Computed values

We ran PBE on α-HgNa₃ in P6₃/mmc and found that its magnetic moment is 0.00 μB/atom.
When Ce4BiN2Te in P4mm is calculated with PBE, the magnetic moment is 0.51 μB/atom.
We ran r2SCAN on WCa₂PN₅ in Cc and found that its magnetic moment is 0.00 μB/atom.
We ran r2SCAN on FeLiF₄ in C2 and found that its average volume per atom is 10.4 Å^3/atom.
We ran r2SCAN on SrReO3 in Pm-3m and found that its max. atomic moment is 1.15 Bohr magnetons, its spontaneous magnetization is 0.00 T and its energy advantage of parallel spin alignment over the best alternative arrangement is -408 meV per magnetic atom.
When NH₄P₄NH₂I₈ in P1 is calculated with r²SCAN+D4, the average volume per atom is 27.8 Å^3/atom.
When AcYCl₆ in P3̄ is calculated with HSE06, the theoretical smallest direct gap is 5.77 eV.
When MnRbCs₂Cl₆ in P1̄ is calculated with r²SCAN+rVV10, the average volume per atom is 31.0 Å^3/atom.
We ran r²SCAN+U on Cr₅F₁₃ in P1̄ and found that its max. atomic moment is 2.98 Bohr magnetons, its spontaneous magnetization is 0.00 T and its energy advantage of parallel spin alignment over the best alternative arrangement is -20 meV per magnetic atom.
We ran r2SCAN on CdMn₃CsAs₃ in P222₁ and found that its E_form is -0.51 eV/atom.
We ran r²SCAN+rVV10 on BaK₂As₂ in P4₂/mnm and found that its E_form is -0.76 eV/atom.
We ran r2SCAN on half-Heusler HfCoSb in F-43m and found that its average volume per atom is 18.3 Å^3/atom.